Simulation summary

crystal	space group	functional	remark	double-layer capacitance (RPBE) [μF/cm²]	zero-charge potential calculated with the RPBE functional [V]
TiNb2S6	P63/mcm	RPBE	on (0001)	11.0	1.28
Pt3B	P6322	RPBE	on (11−20)	14.1	0.68
CsPd14AgBS2	P3	RPBE	on (0001)	10.4	-1.66